Computed values

formula & symmetry & system & measured & theory & calculated electronic band gap [eV] \\
\hline
Ta$_2$B & No. 140 & +3% [100] uniaxial strain & unstrained Ta2B (C16 (Al2Cu type), I4/mcm): band gap = 0 eV (a metal, no gap) & LAK & 0.00 \\